Task: estimate the PBEsol result for Al1 Ir1 Ru1 Ta1 [R3m, rhombohedral].
Answer: ΔE$_f$ -0.62 eV/atom

Task: estimate the HSE06 result for TaNi [P4/nmm] (remark: without LO-TO splitting).
Answer: maximum zone-center phonon frequency (no LO-TO splitting) 233 cm-1